According to PBEsol+D3(BJ), AlCu2Ag (space group No. 59) has an electronic density of states near the Fermi level (within about 0.2 eV) of 0.329 states/eV per atom.
According to HSEsol, CuPdV3(110) (space group No. 107) (6.4 Å thick layer) has an electronic density of states near the Fermi level (within about 0.2 eV) of 0.619 states/eV per atom.
At the DFT (r2SCAN) level, the (110) surface of ScCoPtGa (space group F-43m) (4.3 Å film) shows a net spin moment of 0.16 μ_B/atom.
At the DFT (r2SCAN) level, InBa(001) (space group No. 63) (5.5 Å thick layer) shows a work function Φ of 2.39 eV.
According to DFT (r2SCAN), SnTiHf (space group No. 194) has an electronic density of states near the Fermi level (within about 0.4 eV) of 0.716 states/eV per atom and a mixing enthalpy with respect to P63/mmc Ti2Sn and P63/mmc Hf2Sn of 73.96 meV atom⁻¹.
At the hybrid DFT (HSE06) level, NiGe(001) (space group No. 129) (19.2 Å thick layer) (remark: doubtful) shows an electronic density of states near the Fermi level (within about 0.2 eV) of 0.402 states/eV per atom.
At the hybrid DFT (HSE06) level, Ag substituting for Al in V3Al (space group Pm-3n) (25% Ag) shows an electronic density of states near the Fermi level (within about 0.4 eV) of 0.746 states/eV per atom, a degree of spin polarisation around EF of -3.84 %, a net spin magnetisation per cell of 3.94 μ_B and a maximum site-projected spin moment of 0.260 μ_B.
At the PBEsol+DMFT level, ZrTaNbMoS8 (space group Pmm2) shows a largest paramagnetic-state d-shell local moment at long times of 0.348 μ_B, a largest instantaneous d-shell moment m_inst of 1.762 μ_B and a mass enhancement m*/m of 1.161.
According to optPBE-vdW, GeSi3C3Sn(010) (space group No. 38) (17.2 Å thick layer) (remark: doubtful) has an electronic density of states near the Fermi level (within about 0.2 eV) of 0.221 states/eV per atom.
At the hybrid DFT (HSE06) level, PtPd2NiY4As4 (space group No. 6) shows a calculated band gap of 0.00 eV.
According to sX-LDA, a 2D sheet of WSSe (space group No. 58) (1L) has an IP of 5.86 eV.
At the DFT (LDA) level, MnHf6AsP (space group No. 174) (remark: doubtful: it includes the strain energy of another functional's geometry) shows a mixing enthalpy with respect to P-62m Hf6MnAs2 and P-62m Hf6MnP2 of -1.078 meV atom⁻¹.
According to HSE06@PBE, Ga6PAs5(010) (space group No. 8) (6.0 Å thick layer) has a calculated smallest valence-to-conduction band gap at the same k-point of 1.294 eV.
According to DFT (r2SCAN), In2AsSb(010) (space group No. 12) (10.1 Å thick layer) has a work function Φ of 4.58 eV.
According to MACE-MPA-0 (machine-learned potential), a nickel substitutional on tantalum (NiTa) in TaB2 (space group No. 164) (1/18 substitution) has a substitution energy E_sub of 1.95 eV.
At the TPSS level, neutral cadmium on the indium site (CdIn) (site 2 of 2) in SnIn2CdO6 (space group No. 146) (supercell size: 30 atoms) shows a net spin magnetisation per cell of 1 μ_B and a maximum site-projected spin moment of 0.124 μ_B.
At the DFT (r2SCAN) level, a hafnium substitutional on lanthanum (HfLa) in La2BaO4 (space group No. 227) (1/8 substitution) (remark: doubtful: it includes the strain energy of another functional's geometry) shows a substitution energy E_sub of 0.83 eV.
According to DFT (PBEsol), KGeF2I (space group No. 11) has a calculated density of 3.360 g/cc, a mean nearest-neighbour distance of 2.233 angstrom, a lattice parameter a of 6.080 angstrom, a b-axis length of 6.220 angstrom, a unit cell dimension c of 7.417 angstrom and a conventional-cell β of 102.9 degrees.
According to DFT (r2SCAN), AlPt3(311) (space group No. 221) (4.7 Å thick layer) has a mean nearest-neighbour distance of 2.441 angstrom, a distance between the top and bottom atomic planes of the slab of 3.018 angstrom and a closest atom–atom distance of 2.377 angstrom.
According to PBEsol+D3(BJ), SnNa4Se4(001) (space group No. 114) (10.9 Å thick layer) (remark: doubtful: it includes the strain energy of another functional's geometry) has an E_surf of 0.55 J/m^2.
According to DFT (PBEsol), Al2SbP (space group No. 122) has a volume per atom of 25.7 Å³/atom.
At the rVV10 level, Mo3Se2S2Te2 (space group No. 8) shows a bulk modulus of 48 GPa.
At the DFT (r2SCAN) level, a neutral Zr vacancy in ZrPd4Zn5 (space group P4/mmm) (40-atom cell) shows an electronic density of states near the Fermi level (within about 0.4 eV) of 0.433 states/eV per atom.
According to HISS, Cu3Pd (space group No. 194) has a calculated band gap of 0.00 eV. Experiment gives Cu3Pd (Fm-3m) a band gap of 0 eV (a metal, no gap).